Crystal, Symmetry, Functional, Remark, Heat of formation [eV per atom]
EuMn2As2, #164, HSE06, not the ground state; doubtful, -0.9